Computed values

Calculations on the band of the bend of CH bonded to two C and Ru (mixed with the skeletal bend at CH bonded to two C and Ru; the 6th highest in wavenumber of 6 such; 5 modes per cell) at the reacting site before the step O-Ru(C5H5)(CO)2* + H2O → O-Ru(OH)(CO)2* + CpH (earlier: RuCpEt(CO)2 binds at O-H and loses Et as C2H6) on SiO2(101) (α-cristobalite, 4.9 single silanols/nm²) (A_cell = 1.6 nm²) with rev-vdW-DF2 (remark: not checked against measurements) yield an infrared intensity per cell for polarization perpendicular to the surface of 13 km/mol.